[transition-state theory on rev-vdW-DF2//r²SCAN+rVV10] Si(110) with a monolayer of H (one on each outermost Si atom), etch step H2O2(g) → H2O (near the surface, with no covalent bond to it) + O (on the site's own Si and its neighbour Si), with the surface's Si-Si (the named bond) parted (the first reaction of H2O2 near the Si-Si chain bond of (*Si)(*SiH)SiF2; once the site has reacted with 1 HF), in-plane cell area of 1.25 nm² (remark: r2SCAN+rVV10 missed its lab check on barriers; another bond may react more easily): log10 of the rate of crossing the barrier in s⁻¹ (from the gas at 1 Torr, per free site, 25 °C) = 2.9, log10 of the rate of crossing the barrier in s⁻¹ (from the gas at 1 Torr, per free site, 250 °C) = 2.3, log10 of the rate of crossing the barrier in s⁻¹ (from the gas at 1 Torr, per free site, 600 °C) = 2.3, log10 of the rate constant of crossing the barrier in s⁻¹ (from the adsorbed state, 25 °C) = 8.5, log10 of the rate constant of crossing the barrier in s⁻¹ (from the adsorbed state, 250 °C) = 9.8, log10 of the rate constant of crossing the barrier in s⁻¹ (from the adsorbed state, 600 °C) = 10.4
[r²SCAN+rVV10//rev-vdW-DF2] CNH adsorbed on Mo/Si-terminated tetragonal MoSi2(110) (remark: the same calculation in rev-vdW-DF2 missed its lab check): formation energy (against CH4(g), NH3(g) and H2(g)) = 1.83 eV